| Formula | Space group | Theory | TCR at 300 K [% per K] | Specific electrical resistance at 77 K [micro-ohm cm] | ρ_wire (8 nm, 300 K, best of three axes) [micro-ohm cm] | Electronic mean free path λ at T = 300 K weighted by contribution to the current [nm] | Drude relaxation time at 300 K [fs] | κe (Wiedemann–Franz, 300 K) [W m-1 K-1] |
|---|---|---|---|---|---|---|---|---|
| Sr2Au3ZnGe4 | P-4m2 | PBEsol + spin-orbit coupling | 0.35 | 6.6 | 42 | 6.2 | 7.8 | 23 |